{"compound": "Ag2Al", "space_group": "C2/m", "method": "PET-MAD-S 1.6 (machine-learned potential)", "remark": "without LO-TO splitting", "highest zone-center phonon frequency [cm-1]": 247}
{"compound": "Ti2TaC3", "space_group": "P-3m1", "method": "HSE06", "remark": "without LO-TO splitting", "highest zone-center phonon frequency [cm-1]": 692}
{"compound": "SrHSI", "space_group": "P6_3mc", "system": "in the unit cell of SrHSBr", "method": "PBEsol", "remark": "doubtful: it relaxed to a cell whose proportions differ from the given one's by over 8%; without LO-TO splitting", "highest zone-center phonon frequency [cm-1]": 2586}
{"compound": "TaWS2Te2", "space_group": "P3m1", "method": "r2SCAN+rVV10", "remark": "without LO-TO splitting", "highest zone-center phonon frequency [cm-1]": 378}
{"compound": "LiLuNiSn", "space_group": "F-43m", "system": "(001) biaxial strain, ε = +1%", "method": "r²SCAN", "remark": "without LO-TO splitting", "highest zone-center phonon frequency [cm-1]": 378}
{"compound": "Mg4CuGa", "space_group": "I422", "method": "HSE03", "remark": "without LO-TO splitting", "highest zone-center phonon frequency [cm-1]": 264}
{"compound": "Hf2Ni", "space_group": "I4/mcm", "method": "r²SCAN", "remark": "without LO-TO splitting", "highest zone-center phonon frequency [cm-1]": 212}
{"compound": "ZnGePAs", "space_group": "I2_12_12_1", "method": "r²SCAN", "remark": "without LO-TO splitting", "highest zone-center phonon frequency [cm-1]": 361}
{"compound": "V5Au", "space_group": "Cmmm", "method": "PBEsol", "remark": "without LO-TO splitting", "highest zone-center phonon frequency [cm-1]": 292}
{"compound": "SrMgZnAl", "space_group": "F-43m", "system": "under an applied pressure of 1.5 GPa", "method": "LDA", "remark": "without LO-TO splitting", "highest zone-center phonon frequency [cm-1]": 238}
{"compound": "Mg3BN3", "space_group": "P63/m", "method": "LDA", "remark": "without LO-TO splitting", "highest zone-center phonon frequency [cm-1]": 1035}
{"compound": "GeSn6C", "space_group": "P3m1", "system": "(0001) in-plane biaxial strain of +2.4%, no out-of-plane cell relaxation", "method": "r²SCAN", "remark": "without LO-TO splitting", "highest zone-center phonon frequency [cm-1]": 506}